First-principles data

Crystal & Symmetry & Case & Theory & Remark & Result \\
\hline
Zr-site S in free-standing 1T-ZrS$_2$ single layer & - & - & r2SCAN+rVV10 & the carrier is lower when delocalised; one charge is never the lowest in HSE06 (negative U); such values missed their lab check & (+/0) defect level above the top of the valence band -0.57 eV; donor ionization energy (+/0) 2.10 eV; vacuum-referenced (+1/0) charge transition level -7.37 eV \\
cubic AsB & F$\bar{4}$3m & Cr substitutional on B, 1 × 10^20 defects per cm^3, each with charge +1 and 2 unpaired electrons, no phonon scattering by free carriers & PBEsol (partly with r2SCAN force constants) + T-matrix and Boltzmann transport & the same calculation in r2SCAN missed its lab check on dopants that give free carriers; leaves out scattering by the defect's spin or reorientation; from a small supercell, whose images affect the defect strongly & lattice thermal conductivity at room temperature with a boundary scattering length of 20 nm 16.8 W/m·K; lattice thermal conductivity at room temperature with a boundary scattering length of 100 nm 40.4 W/m·K; lattice thermal conductivity at room temperature with a boundary scattering length of 1000 nm 71.0 W/m·K \\